Relaxed structures from a DFT study of the reaction O-Si(NMe2)3* + H2O → O-Si(NMe2)2(OH)* + HNMe2 (co-reactant's ligand exchange; following O-H* + Si(NMe2)4 → O-Si(NMe2)3* + HNMe2; the grafted Si is bonded to one O of the surface) on α-cristobalite SiO2(101) with 4.9 single silanols per nm²

They can include metastable forms, forms that only their symmetry keeps from distorting, and reference structures, such as a clean host or a free molecule. Many lattices were held, and may come from another functional. Learned potentials proposed many of the starting structures, and made any amorphous part.

A slab (6 C, 33 H, 3 N, 64 O and 33 Si atoms), relaxed in r2SCAN+rVV10 with the first 40 atoms held:
139
Lattice="12.8567 0 0 -2.0524 12.6918 0 0 0 25" pbc="T T F"
H 7.08 2.814 6
H 3.353 5.987 6
H -0.375 9.16 6
H 8.755 12.333 6
H 1.73 0.184 6.474
H 10.859 3.357 6.474
H 7.132 6.53 6.474
H 3.405 9.703 6.474
O 5.86 1.102 7.332
O 2.133 4.275 7.332
O 11.262 7.448 7.332
O 7.535 10.621 7.332
Si 6.589 2.542 7.355
Si 2.862 5.715 7.355
Si -0.866 8.888 7.355
Si 8.264 12.061 7.355
Si 2.254 0.295 7.843
O 9.267 0.518 7.774
Si 11.383 3.467 7.843
O 5.539 3.691 7.774
Si 7.656 6.64 7.843
O 1.812 6.864 7.774
Si 3.929 9.813 7.843
O 10.941 10.037 7.774
O 0 2.816 7.898
O 9.129 5.989 7.898
O 5.402 9.162 7.898
O 1.675 12.335 7.898
Si 5.232 0.017 8.345
O 2.383 1.84 8.29
Si 1.505 3.19 8.345
O 11.512 5.013 8.29
Si 10.634 6.363 8.345
O 7.785 8.186 8.29
Si 6.907 9.536 8.345
O 4.058 11.358 8.29
O 7.806 2.577 8.414
O 4.078 5.75 8.414
O 0.351 8.923 8.414
O 9.481 12.096 8.414
Si 9.107 1.722 8.85
O 10.409 2.677 8.864
Si 5.377 4.889 8.855
O 6.679 5.846 8.866
Si 1.651 8.069 8.861
O 2.958 9.018 8.865
Si 10.779 11.239 8.852
O -0.774 12.192 8.866
O 5.263 0.662 9.817
O 1.529 3.841 9.819
O 10.664 7.005 9.823
O 6.917 10.149 9.837
O 5.178 4.29 10.345
O 10.558 10.675 10.35
O 8.925 1.157 10.352
O 1.451 7.55 10.382
Si 4.579 0.395 11.247
O 0.061 2.179 11.224
O 9.143 5.376 11.218
O 1.754 11.664 11.212
Si 0.849 3.596 11.255
Si 9.963 6.775 11.25
O 5.455 8.537 11.328
Si 6.253 9.947 11.292
O 3.541 1.598 11.556
O -0.163 4.81 11.584
O 8.966 8.003 11.566
O 5.267 11.189 11.588
Si 9.392 1.4 11.883
Si 5.629 4.503 11.888
Si 1.899 7.745 11.931
Si 11.049 10.884 11.879
O -0.336 10.268 12.083
O 10.855 0.783 12.159
O 9.515 2.971 12.242
O 7.111 3.918 12.153
O 5.72 6.071 12.243
O 3.363 7.114 12.169
O -1.686 12.451 12.263
O 5.737 0.433 12.375
Si 12.407 1.147 12.374
O 2.009 3.602 12.384
Si 8.653 4.331 12.363
O 11.108 6.767 12.396
Si 4.916 7.461 12.422
O 2.009 9.296 12.383
O 7.424 9.971 12.412
Si 1.191 10.695 12.397
Si 3.311 2.699 12.721
Si -0.416 5.917 12.742
Si 8.744 9.096 12.743
Si 5.032 12.301 12.742
O 8.325 0.646 12.831
O 4.59 3.688 12.834
O 10.008 10.102 12.844
O 0.835 6.935 12.851
O -0.199 1.848 13.829
O 8.885 5.028 13.824
O 1.317 11.524 13.783
O 5.109 8.036 13.926
H 3.152 0.963 14.111
H 0.719 1.819 14.141
O 2.95 1.914 14.107
O -0.76 5.165 14.148
O 8.439 8.329 14.147
O 4.83 11.554 14.142
H 9.796 4.992 14.151
H 8.69 7.398 14.203
H 5.998 8.287 14.207
H -0.427 4.265 14.258
H 2.006 11.339 14.498
H 5.579 1.335 14.577
H 3.409 9.146 15.078
H 6.765 2.457 15.247
H 7.185 11.191 15.21
C 6.027 1.685 15.507
H 1.685 9.338 15.474
Si 4.511 11.653 15.742
C 2.708 9.558 15.806
N 2.893 11.011 15.931
H 5.233 2.167 16.095
N 6.646 0.59 16.229
H 7.507 9.751 16.183
C 7.056 10.75 16.202
N 5.645 10.677 16.545
H 0.955 11.422 16.645
H 2.864 9.045 16.764
H 7.622 11.362 16.924
C 1.999 11.587 16.935
H 2.172 12.663 17.017
H 7.996 1.795 17.303
C 7.245 1.011 17.478
H 5.7 8.988 17.807
C 5.403 10.047 17.826
H 2.144 11.136 17.928
H 7.741 0.171 17.969
H 4.345 10.095 18.091
H 6.495 1.422 18.173
H 5.972 10.534 18.635

A slab (6 C, 33 H, 3 N, 64 O and 33 Si atoms), relaxed in r2SCAN+rVV10 with the first 40 atoms held:
139
Lattice="12.8567 0 0 -2.0524 12.6918 0 0 0 25" pbc="T T F"
H 7.08 2.814 6
H 3.353 5.987 6
H -0.375 9.16 6
H 8.755 12.333 6
H 1.73 0.184 6.474
H 10.859 3.357 6.474
H 7.132 6.53 6.474
H 3.405 9.703 6.474
O 5.86 1.102 7.332
O 2.133 4.275 7.332
O 11.262 7.448 7.332
O 7.535 10.621 7.332
Si 6.589 2.542 7.355
Si 2.862 5.715 7.355
Si -0.866 8.888 7.355
Si 8.264 12.061 7.355
Si 2.254 0.295 7.843
O 9.267 0.518 7.774
Si 11.383 3.467 7.843
O 5.539 3.691 7.774
Si 7.656 6.64 7.843
O 1.812 6.864 7.774
Si 3.929 9.813 7.843
O 10.941 10.037 7.774
O 0 2.816 7.898
O 9.129 5.989 7.898
O 5.402 9.162 7.898
O 1.675 12.335 7.898
Si 5.232 0.017 8.345
O 2.383 1.84 8.29
Si 1.505 3.19 8.345
O 11.512 5.013 8.29
Si 10.634 6.363 8.345
O 7.785 8.186 8.29
Si 6.907 9.536 8.345
O 4.058 11.358 8.29
O 7.806 2.577 8.414
O 4.078 5.75 8.414
O 0.351 8.923 8.414
O 9.481 12.096 8.414
Si 9.107 1.722 8.849
O 10.409 2.677 8.864
Si 5.376 4.889 8.857
O 6.679 5.845 8.866
Si 1.651 8.07 8.863
O 2.96 9.016 8.865
Si 10.778 11.239 8.851
O -0.774 12.192 8.866
O 5.276 0.656 9.821
O 1.523 3.844 9.817
O 10.664 7.002 9.823
O 6.921 10.138 9.84
O 10.55 10.677 10.347
O 8.925 1.159 10.352
O 5.175 4.297 10.35
O 1.444 7.565 10.388
Si 4.585 0.385 11.248
O 0.05 2.184 11.22
O 9.128 5.381 11.215
Si 9.956 6.776 11.247
O 1.761 11.653 11.198
Si 0.842 3.599 11.251
O 5.45 8.536 11.342
Si 6.254 9.942 11.294
O 3.544 1.59 11.542
O -0.168 4.814 11.583
O 8.963 8.009 11.554
O 5.274 11.195 11.568
Si 9.385 1.406 11.884
Si 5.615 4.504 11.897
Si 1.886 7.757 11.94
Si 11.042 10.889 11.875
O -0.342 10.274 12.069
O 10.847 0.79 12.167
O 9.505 2.978 12.242
O 7.1 3.925 12.164
O 3.348 7.123 12.173
O 5.698 6.07 12.265
O -1.694 12.457 12.257
O 5.727 0.411 12.395
Si 12.4 1.153 12.373
O 2.006 3.599 12.374
Si 8.643 4.338 12.365
O 11.095 6.764 12.397
Si 4.899 7.466 12.438
O 1.996 9.306 12.408
O 7.421 9.966 12.418
Si 1.18 10.707 12.394
Si 3.301 2.686 12.71
Si -0.426 5.918 12.742
Si 8.746 9.094 12.74
Si 5.037 12.29 12.736
O 8.313 0.656 12.83
O 4.578 3.676 12.837
O 10.005 10.106 12.841
O 0.82 6.942 12.852
O -0.2 1.854 13.826
O 8.883 5.036 13.823
O 1.271 11.569 13.763
O 5.077 8.047 13.942
H 3.063 0.915 14.037
H 0.721 1.831 14.131
O 2.92 1.879 14.08
H 9.796 5.001 14.146
O -0.77 5.162 14.146
O 8.459 8.319 14.142
O 4.88 11.506 14.127
H 8.703 7.385 14.19
H 5.967 8.289 14.227
H -0.437 4.262 14.255
H 1.989 11.486 14.477
H 6.596 2.311 14.652
H 5.115 1.401 14.978
H 6.986 10.525 15.07
H 3.308 9.389 15.174
C 6.013 1.81 15.441
H 1.625 9.637 15.688
Si 4.547 11.811 15.704
H 8.662 1.73 15.91
C 2.671 9.869 15.92
N 2.872 11.33 15.902
N 6.78 0.766 16.099
C 6.874 10.342 16.14
H 5.696 2.579 16.16
H 6.98 9.263 16.315
N 5.586 10.817 16.602
H 0.959 11.851 16.609
C 8.014 1.274 16.675
H 7.708 10.84 16.661
H 4.273 0.372 16.914
H 2.908 9.441 16.904
C 2.011 11.995 16.883
H 8.57 0.468 17.158
H 7.796 2.043 17.428
H 2.149 11.587 17.895
C 5.362 10.594 18.014
H 5.403 9.521 18.254
H 4.379 10.969 18.314
H 6.114 11.101 18.638

A slab (6 C, 33 H, 3 N, 64 O and 33 Si atoms), relaxed in r2SCAN+rVV10 with the first 40 atoms held:
139
Lattice="12.8567 0 0 -2.0524 12.6918 0 0 0 25" pbc="T T F"
H 7.08 2.814 6
H 3.353 5.987 6
H -0.375 9.16 6
H 8.755 12.333 6
H 1.73 0.184 6.474
H 10.859 3.357 6.474
H 7.132 6.53 6.474
H 3.405 9.703 6.474
O 5.86 1.102 7.332
O 2.133 4.275 7.332
O 11.262 7.448 7.332
O 7.535 10.621 7.332
Si 6.589 2.542 7.355
Si 2.862 5.715 7.355
Si -0.866 8.888 7.355
Si 8.264 12.061 7.355
Si 2.254 0.295 7.843
O 9.267 0.518 7.774
Si 11.383 3.467 7.843
O 5.539 3.691 7.774
Si 7.656 6.64 7.843
O 1.812 6.864 7.774
Si 3.929 9.813 7.843
O 10.941 10.037 7.774
O 0 2.816 7.898
O 9.129 5.989 7.898
O 5.402 9.162 7.898
O 1.675 12.335 7.898
Si 5.232 0.017 8.345
O 2.383 1.84 8.29
Si 1.505 3.19 8.345
O 11.512 5.013 8.29
Si 10.634 6.363 8.345
O 7.785 8.186 8.29
Si 6.907 9.536 8.345
O 4.058 11.358 8.29
O 7.806 2.577 8.414
O 4.078 5.75 8.414
O 0.351 8.923 8.414
O 9.481 12.096 8.414
Si 10.779 11.239 8.85
Si 9.109 1.722 8.851
O 10.409 2.679 8.864
Si 5.376 4.888 8.856
O 6.679 5.845 8.866
Si 1.652 8.067 8.857
O 2.955 9.021 8.866
O -0.774 12.192 8.867
O 5.234 0.64 9.84
O 1.518 3.871 9.798
O 10.665 7.008 9.822
O 6.925 10.167 9.827
O 5.177 4.286 10.345
O 10.566 10.66 10.343
O 8.941 1.156 10.354
O 1.463 7.519 10.368
O 0.102 2.184 11.219
Si 0.853 3.621 11.237
O 9.166 5.365 11.217
Si 4.586 0.408 11.301
Si 9.971 6.772 11.253
O 5.446 8.533 11.262
Si 6.244 9.944 11.27
O 1.717 11.696 11.277
O -0.188 4.81 11.573
O 8.963 7.99 11.573
O 5.247 11.172 11.578
O 3.579 1.623 11.657
Si 9.408 1.39 11.888
Si 5.643 4.514 11.882
Si 1.914 7.722 11.913
Si 11.038 10.876 11.875
O 7.122 3.919 12.14
O -0.356 10.242 12.119
O 10.885 0.8 12.162
O 5.754 6.088 12.207
O 3.383 7.115 12.179
O -1.676 12.444 12.241
O 9.516 2.961 12.255
O 2.037 3.686 12.327
O 2.008 9.283 12.331
O 5.749 0.386 12.426
Si 12.44 1.156 12.37
Si 8.663 4.326 12.362
O 11.117 6.78 12.398
Si 4.942 7.47 12.385
O 7.406 9.953 12.395
Si 1.175 10.666 12.404
Si -0.414 5.916 12.737
Si 8.727 9.093 12.738
O 8.351 0.612 12.823
Si 3.304 2.776 12.766
O 0.851 6.921 12.842
O 9.985 10.108 12.837
Si 5.062 12.262 12.77
O 4.609 3.737 12.861
O -0.134 1.842 13.823
O 8.888 5.034 13.819
O 1.372 11.398 13.83
O 5.191 8.076 13.869
H 0.809 1.9 14.071
O -0.754 5.167 14.146
H 6.105 8.276 14.118
O 8.414 8.341 14.149
O 2.793 2.156 14.169
H 9.797 4.996 14.152
H 8.673 7.413 14.219
O 5.003 11.568 14.222
H -0.411 4.272 14.262
H 4.221 11.081 14.554
H -1.128 11.781 14.616
H 3.229 1.411 14.681
H 1.933 8.845 14.855
H 5.813 0.638 14.975
H 3.572 8.514 15.426
H 5.084 2.161 15.518
H 10.964 10.47 15.527
Si 1.539 11.475 15.455
C -1.231 11.342 15.609
C 2.631 9.008 15.677
C 5.224 1.101 15.762
N 3.92 0.442 15.9
N 2.847 10.445 15.891
N 0.068 10.966 16.137
H -1.734 12.084 16.25
H 2.209 8.535 16.575
H 5.802 1.054 16.694
H 3.132 2.082 16.949
H 4.704 10.27 16.861
C 3.705 10.679 17.047
H 2.188 0.592 17.105
C 3.199 0.994 17.053
H 3.812 11.745 17.243
H -0.609 9.533 17.525
C 0.002 10.444 17.487
H 1 10.194 17.853
H 3.715 0.776 17.999
H 3.31 10.196 17.954
H -0.442 11.169 18.188

A slab (6 C, 33 H, 3 N, 64 O and 33 Si atoms), relaxed in r2SCAN+rVV10 with the first 40 atoms held:
139
Lattice="12.8567 0 0 -2.0524 12.6918 0 0 0 25" pbc="T T F"
H 7.08 2.814 6
H 3.353 5.987 6
H -0.375 9.16 6
H 8.755 12.333 6
H 1.73 0.184 6.474
H 10.859 3.357 6.474
H 7.132 6.53 6.474
H 3.405 9.703 6.474
O 5.86 1.102 7.332
O 2.133 4.275 7.332
O 11.262 7.448 7.332
O 7.535 10.621 7.332
Si 6.589 2.542 7.355
Si 2.862 5.715 7.355
Si -0.866 8.888 7.355
Si 8.264 12.061 7.355
Si 2.254 0.294 7.843
O 9.266 0.518 7.774
Si 11.383 3.467 7.843
O 5.539 3.691 7.774
Si 7.656 6.64 7.843
O 1.812 6.864 7.774
Si 3.929 9.813 7.843
O 10.942 10.037 7.774
O 0 2.816 7.898
O 9.129 5.989 7.898
O 5.402 9.162 7.898
O 1.675 12.335 7.898
Si 5.232 0.017 8.345
O 2.383 1.84 8.29
Si 1.505 3.19 8.345
O 11.512 5.013 8.29
Si 10.634 6.363 8.345
O 7.785 8.186 8.29
Si 6.907 9.536 8.345
O 4.058 11.358 8.29
O 7.806 2.577 8.414
O 4.078 5.75 8.414
O 0.351 8.923 8.414
O 9.48 12.096 8.414
Si 10.78 11.239 8.849
Si 9.108 1.721 8.852
O 10.409 2.678 8.865
Si 5.375 4.888 8.857
O 6.679 5.845 8.867
Si 1.652 8.067 8.855
O 2.955 9.021 8.867
O -0.774 12.193 8.867
O 5.233 0.647 9.837
O 1.524 3.874 9.797
O 10.664 7.003 9.825
O 6.927 10.164 9.83
O 5.174 4.287 10.348
O 10.571 10.66 10.342
O 8.936 1.154 10.353
O 1.46 7.512 10.364
O 0.108 2.178 11.205
Si 0.859 3.615 11.234
O 9.173 5.351 11.223
Si 4.594 0.397 11.299
Si 9.976 6.759 11.258
O 5.464 8.507 11.254
Si 6.252 9.924 11.274
O 1.735 11.68 11.261
O -0.184 4.8 11.574
O 8.969 7.975 11.588
O 5.247 11.14 11.599
O 3.577 1.596 11.68
Si 9.41 1.376 11.887
Si 5.642 4.499 11.886
Si 1.918 7.71 11.906
Si 11.048 10.877 11.872
O 10.891 0.79 12.146
O 7.122 3.905 12.136
O -0.346 10.243 12.117
O 5.754 6.07 12.228
O 3.387 7.102 12.167
O -1.666 12.446 12.236
O 9.514 2.945 12.265
O 2.042 3.673 12.325
O 2.014 9.271 12.324
O 5.768 0.375 12.413
Si 12.443 1.154 12.357
Si 8.663 4.311 12.365
O 11.123 6.767 12.402
Si 4.945 7.457 12.382
O 7.412 9.933 12.402
Si 1.189 10.658 12.393
Si -0.406 5.905 12.739
Si 8.742 9.086 12.746
O 8.367 0.584 12.823
Si 3.301 2.76 12.779
O 0.858 6.911 12.839
O 9.994 10.109 12.831
Si 5.069 12.243 12.779
O 4.612 3.715 12.865
O -0.14 1.849 13.808
O 8.882 5.019 13.823
O 1.409 11.396 13.812
O 5.181 8.078 13.862
H 0.801 1.913 14.061
O -0.737 5.155 14.149
H 6.088 8.304 14.111
O 2.775 2.157 14.184
H 9.79 4.978 14.159
H 8.695 7.417 14.236
O 8.456 8.351 14.171
O 4.993 11.572 14.242
H -0.411 4.251 14.25
H 4.21 11.088 14.568
H -1.096 11.99 14.626
H 5.57 0.802 14.705
H 3.179 1.405 14.71
H 1.964 8.798 14.809
H 3.581 8.492 15.447
H 10.89 10.645 15.376
Si 1.506 11.434 15.446
C -1.251 11.455 15.564
C 5.172 1.066 15.681
H 5.023 2.152 15.704
C 2.619 8.959 15.666
N 3.884 0.398 15.905
N 2.79 10.394 15.92
N 0.007 10.934 16.068
H -1.717 12.156 16.276
H 5.92 0.814 16.442
H 2.169 8.454 16.533
H 4.623 10.281 16.95
C 3.268 0.886 17.144
H 3.12 1.97 17.072
C 3.595 10.627 17.113
H -0.794 9.367 17.222
H 2.298 0.414 17.301
C -0.136 10.24 17.331
H 3.632 11.688 17.357
H 0.833 9.89 17.693
H 3.9 0.69 18.022
H 3.195 10.088 17.985
H -0.572 10.888 18.107

A slab (6 C, 35 H, 3 N, 65 O and 33 Si atoms), relaxed in r2SCAN+rVV10 with the first 40 atoms held:
142
Lattice="12.8567 0 0 -2.0524 12.6918 0 0 0 25" pbc="T T F"
H 7.08 2.814 6
H 3.353 5.987 6
H -0.375 9.16 6
H 8.755 12.333 6
H 1.73 0.184 6.474
H 10.859 3.357 6.474
H 7.132 6.53 6.474
H 3.405 9.703 6.474
O 5.86 1.102 7.332
O 2.133 4.275 7.332
O 11.262 7.448 7.332
O 7.535 10.621 7.332
Si 6.589 2.542 7.355
Si 2.862 5.715 7.355
Si -0.866 8.888 7.355
Si 8.264 12.061 7.355
Si 2.254 0.294 7.843
O 9.266 0.518 7.774
Si 11.383 3.467 7.843
O 5.539 3.691 7.774
Si 7.656 6.64 7.843
O 1.812 6.864 7.774
Si 3.929 9.813 7.843
O 10.942 10.037 7.774
O 0 2.816 7.898
O 9.129 5.989 7.898
O 5.402 9.162 7.898
O 1.675 12.335 7.898
Si 5.232 0.017 8.345
O 2.383 1.84 8.29
Si 1.505 3.19 8.345
O 11.512 5.013 8.29
Si 10.634 6.363 8.345
O 7.785 8.186 8.29
Si 6.907 9.536 8.345
O 4.058 11.358 8.29
O 7.806 2.577 8.414
O 4.078 5.75 8.414
O 0.351 8.923 8.414
O 9.48 12.096 8.414
Si 9.101 1.72 8.845
O 10.41 2.669 8.869
Si 5.379 4.89 8.853
O 6.681 5.848 8.867
Si 1.651 8.066 8.859
O 2.955 9.019 8.867
Si 10.779 11.242 8.853
O -0.771 12.191 8.867
O 5.228 0.637 9.844
O 1.553 3.826 9.822
O 10.675 7.001 9.825
O 6.959 10.157 9.828
O 8.836 1.15 10.327
O 5.197 4.293 10.344
O 1.455 7.521 10.372
O 10.573 10.696 10.361
O 0.14 2.121 11.229
O 9.253 5.288 11.213
O 5.483 8.481 11.224
Si 4.627 0.373 11.319
Si 0.903 3.548 11.268
Si 10.016 6.716 11.264
Si 6.279 9.891 11.261
O 1.769 11.655 11.295
O -0.136 4.744 11.59
O 8.981 7.904 11.614
O 5.266 11.103 11.569
O 3.622 1.562 11.749
Si 9.403 1.314 11.831
O 10.877 0.674 11.9
Si 5.694 4.507 11.872
Si 1.926 7.69 11.915
Si 11.043 10.875 11.898
O 7.17 3.899 12.11
O 3.405 7.086 12.139
O -0.339 10.254 12.115
O 5.798 6.075 12.229
Si 12.365 1.119 12.344
O 9.545 2.87 12.255
O 5.815 0.335 12.416
O 2.068 3.594 12.383
Si 8.721 4.254 12.352
O 11.173 6.731 12.397
Si 4.96 7.446 12.364
O 2.006 9.244 12.37
O 7.427 9.883 12.399
Si 1.196 10.642 12.417
O -1.703 12.421 12.371
Si -0.369 5.85 12.749
O 8.411 0.518 12.823
Si 3.377 2.753 12.826
O 4.665 3.736 12.848
Si 8.753 9.033 12.754
O 10.009 10.049 12.833
Si 5.11 12.185 12.765
O 0.89 6.866 12.854
O 12.378 1.908 13.752
O 8.943 4.954 13.813
O 5.163 8.092 13.84
O 1.388 11.373 13.854
H 9.855 4.923 14.142
H 6.066 8.315 14.106
H -0.476 4.147 14.183
O -0.701 5.09 14.152
O 8.457 8.313 14.185
O 5.041 11.474 14.209
O 3.038 2.208 14.31
H 8.686 7.377 14.253
H 4.273 10.943 14.496
H -1.144 11.264 14.52
H 5.706 0.811 14.591
H -0.072 1.498 14.563
H 3.494 1.449 14.757
H 1.71 8.786 14.882
H -0.996 9.606 15.145
H 3.358 8.305 15.295
H 1.624 1.702 15.432
C -1.051 10.668 15.425
Si 1.635 11.438 15.467
C 5.468 0.964 15.638
C 2.493 8.878 15.638
O 0.896 1.203 15.845
H 5.388 2.043 15.809
N 2.856 10.286 15.846
H 1.273 0.318 16.007
N 4.175 0.344 15.968
H 10.889 10.81 16.009
H 6.297 0.584 16.245
N 0.104 11.117 16.2
H 2.119 8.43 16.57
H 4.733 9.938 16.733
C 3.782 10.433 16.963
H 3.992 11.484 17.157
C 3.748 0.824 17.289
H 3.642 1.914 17.261
H 0.004 9.456 17.523
C 0.104 10.551 17.546
H 2.788 0.401 17.575
H 3.383 9.98 17.883
H 4.491 0.578 18.062
H 1.031 10.791 18.073
H -0.731 10.951 18.135

A slab (6 C, 35 H, 3 N, 65 O and 33 Si atoms), relaxed in r2SCAN+rVV10 with the first 40 atoms held:
142
Lattice="12.8567 0 0 -2.0524 12.6918 0 0 0 25" pbc="T T F"
H 7.08 2.814 6
H 3.353 5.987 6
H -0.375 9.16 6
H 8.755 12.333 6
H 1.73 0.184 6.474
H 10.859 3.357 6.474
H 7.132 6.53 6.474
H 3.405 9.703 6.474
O 5.86 1.102 7.332
O 2.133 4.275 7.332
O 11.262 7.448 7.332
O 7.535 10.621 7.332
Si 6.589 2.542 7.355
Si 2.862 5.715 7.355
Si -0.866 8.888 7.355
Si 8.264 12.061 7.355
Si 2.254 0.294 7.843
O 9.266 0.518 7.774
Si 11.383 3.467 7.843
O 5.539 3.691 7.774
Si 7.656 6.64 7.843
O 1.812 6.864 7.774
Si 3.929 9.813 7.843
O 10.942 10.037 7.774
O 0 2.816 7.898
O 9.129 5.989 7.898
O 5.402 9.162 7.898
O 1.675 12.335 7.898
Si 5.232 0.017 8.345
O 2.383 1.84 8.29
Si 1.505 3.19 8.345
O 11.512 5.013 8.29
Si 10.634 6.363 8.345
O 7.785 8.186 8.29
Si 6.907 9.536 8.345
O 4.058 11.358 8.29
O 7.806 2.577 8.414
O 4.078 5.75 8.414
O 0.351 8.923 8.414
O 9.48 12.096 8.414
Si 9.104 1.721 8.847
Si 10.777 11.241 8.85
O 10.411 2.671 8.867
Si 5.381 4.894 8.852
O 6.682 5.851 8.864
Si 1.65 8.063 8.855
O 2.952 9.02 8.866
O -0.773 12.191 8.869
O 5.237 0.616 9.849
O 1.536 3.806 9.836
O 10.684 7.017 9.816
O 6.94 10.183 9.82
O 8.876 1.158 10.341
O 1.46 7.468 10.346
O 5.21 4.326 10.354
O 10.543 10.689 10.351
O 9.264 5.297 11.19
Si 10.017 6.73 11.248
O 5.449 8.523 11.2
Si 4.613 0.402 11.327
O 0.127 2.12 11.283
Si 0.907 3.546 11.296
Si 6.258 9.925 11.254
O 1.732 11.7 11.347
O -0.133 4.741 11.629
O 8.962 7.904 11.583
O 5.26 11.138 11.605
O 3.634 1.641 11.67
Si 9.399 1.35 11.858
Si 5.709 4.561 11.879
Si 1.94 7.678 11.88
Si 11.039 10.818 11.882
O 10.867 0.697 12.006
O -0.345 10.196 12.048
O 7.18 3.939 12.119
O 3.417 7.07 12.121
O 5.835 6.133 12.236
O 2.044 9.243 12.248
O 9.557 2.907 12.266
Si 4.957 7.482 12.349
O 5.792 0.391 12.435
Si 12.381 1.089 12.378
O 2.068 3.582 12.415
Si 8.731 4.291 12.352
O 11.171 6.754 12.381
O 7.418 9.897 12.382
Si 1.184 10.603 12.409
O -1.703 12.374 12.363
Si 8.725 9.019 12.733
O 8.373 0.59 12.837
Si 3.427 2.779 12.816
Si -0.369 5.886 12.751
O 0.9 6.884 12.838
O 10 10.012 12.825
Si 5.081 12.246 12.779
O 4.664 3.817 12.851
O 12.514 1.782 13.846
O 8.966 5.015 13.799
O 5.161 8.186 13.808
O 1.336 11.173 13.894
H -0.748 12.507 14.013
H 9.878 4.983 14.129
H 6.07 8.199 14.14
O 8.389 8.281 14.147
O -0.733 5.181 14.177
H 8.667 7.358 14.232
H 4.811 10.579 14.246
O 4.983 11.529 14.229
O 3.279 2.137 14.285
H -0.359 4.304 14.329
H 2.629 1.371 14.368
H 0.251 1.349 14.482
H 2.916 9.666 14.653
O 1.772 0.12 14.805
H 10.905 8.839 15.05
H 9.884 11.042 15.204
H -0.225 8.611 15.395
Si 0.582 11.309 15.379
H 2.569 8.28 15.686
C -1.132 9.12 15.722
C 2.71 9.375 15.68
N -0.959 10.567 15.695
H 3.614 0.861 15.79
H 3.491 12.17 15.883
C 10.63 11.215 15.993
H 10.75 12.288 16.121
N 1.542 10.053 16.186
H 3.614 9.576 16.286
N 3.585 0.051 16.415
H -1.393 8.753 16.727
C 2.938 12.459 16.775
H 10.211 10.805 16.925
H 5.439 0.668 17.206
H 1.794 0.731 17.295
C 1.239 9.612 17.525
H 2.974 11.649 17.501
C 2.801 0.456 17.605
H 1.114 8.517 17.57
H 0.31 10.059 17.887
H 3.277 1.307 18.099
H 2.043 9.859 18.245
H 0.702 12.31 18.301

A slab (6 C, 35 H, 3 N, 65 O and 33 Si atoms), relaxed in r2SCAN+rVV10 with the first 40 atoms held:
142
Lattice="12.8567 0 0 -2.0524 12.6918 0 0 0 25" pbc="T T F"
H 7.08 2.814 6
H 3.353 5.987 6
H -0.375 9.16 6
H 8.755 12.333 6
H 1.73 0.184 6.474
H 10.859 3.357 6.474
H 7.132 6.53 6.474
H 3.405 9.703 6.474
O 5.86 1.102 7.332
O 2.133 4.275 7.332
O 11.262 7.448 7.332
O 7.535 10.621 7.332
Si 6.589 2.542 7.355
Si 2.862 5.715 7.355
Si -0.866 8.888 7.355
Si 8.264 12.061 7.355
Si 2.254 0.294 7.843
O 9.266 0.518 7.774
Si 11.383 3.467 7.843
O 5.539 3.691 7.774
Si 7.656 6.64 7.843
O 1.812 6.864 7.774
Si 3.929 9.813 7.843
O 10.942 10.037 7.774
O 0 2.816 7.898
O 9.129 5.989 7.898
O 5.402 9.162 7.898
O 1.675 12.335 7.898
Si 5.232 0.017 8.345
O 2.383 1.84 8.29
Si 1.505 3.19 8.345
O 11.512 5.013 8.29
Si 10.634 6.363 8.345
O 7.785 8.186 8.29
Si 6.907 9.536 8.345
O 4.058 11.358 8.29
O 7.806 2.577 8.414
O 4.078 5.75 8.414
O 0.351 8.923 8.414
O 9.48 12.096 8.414
Si 9.104 1.721 8.847
Si 10.777 11.241 8.85
O 10.411 2.671 8.867
Si 5.38 4.894 8.853
O 6.682 5.85 8.864
Si 1.65 8.063 8.855
O 2.952 9.02 8.866
O -0.772 12.19 8.869
O 5.237 0.615 9.849
O 1.535 3.806 9.836
O 10.682 7.016 9.816
O 6.942 10.184 9.82
O 8.876 1.159 10.341
O 1.459 7.467 10.346
O 5.21 4.327 10.355
O 10.543 10.687 10.351
O 9.271 5.29 11.192
Si 10.019 6.725 11.25
O 5.457 8.516 11.196
Si 4.616 0.398 11.328
O 0.136 2.114 11.284
Si 0.91 3.542 11.297
Si 6.262 9.921 11.253
O 1.739 11.695 11.347
O -0.133 4.733 11.634
O 8.96 7.895 11.588
O 5.259 11.131 11.604
O 3.634 1.634 11.673
Si 9.403 1.345 11.858
Si 5.711 4.557 11.88
Si 1.943 7.673 11.879
Si 11.042 10.812 11.881
O 10.872 0.693 11.999
O -0.341 10.191 12.043
O 7.183 3.936 12.116
O 3.421 7.067 12.116
O 5.837 6.128 12.241
O 2.047 9.238 12.249
O 9.558 2.9 12.272
Si 4.96 7.479 12.346
O 5.798 0.39 12.433
Si 12.385 1.083 12.377
O 2.073 3.582 12.414
Si 8.734 4.286 12.354
O 11.176 6.753 12.38
O 7.422 9.896 12.381
Si 1.187 10.598 12.407
O -1.701 12.367 12.365
Si 8.726 9.014 12.734
O 8.38 0.578 12.836
Si 3.429 2.774 12.817
Si -0.366 5.882 12.752
O 0.906 6.877 12.837
O 10.005 10.004 12.823
Si 5.083 12.239 12.778
O 4.669 3.809 12.852
O 12.514 1.777 13.845
O 8.966 5.013 13.8
O 5.162 8.188 13.803
O 1.337 11.169 13.892
H -0.752 12.5 14.018
H 9.877 4.98 14.133
H 6.07 8.191 14.142
O 8.385 8.281 14.149
O -0.733 5.184 14.181
H 8.668 7.36 14.239
H 4.836 10.565 14.237
O 4.978 11.52 14.226
O 3.276 2.134 14.287
H -0.355 4.31 14.341
H 2.625 1.369 14.371
H 0.245 1.341 14.486
H 2.923 9.667 14.656
O 1.773 0.114 14.808
H 10.9 8.843 15.032
H 9.9 11.091 15.17
H -0.232 8.608 15.378
Si 0.582 11.301 15.377
H 2.55 8.265 15.659
C -1.139 9.117 15.708
C 2.702 9.358 15.674
N -0.961 10.563 15.692
H 3.637 0.844 15.772
H 3.5 12.134 15.886
C 10.628 11.216 15.984
N 1.537 10.04 16.182
H 10.759 12.281 16.165
H 3.6 9.538 16.294
N 3.597 0.04 16.404
H -1.403 8.744 16.709
C 2.945 12.435 16.773
H 10.181 10.77 16.884
H 5.452 0.643 17.2
H 1.812 0.756 17.269
H 1.091 8.494 17.55
C 1.226 9.588 17.516
H 2.968 11.63 17.505
C 2.812 0.464 17.587
H 0.3 10.041 17.881
H 3.301 1.308 18.081
H 2.03 9.82 18.239
H 0.693 12.321 18.286
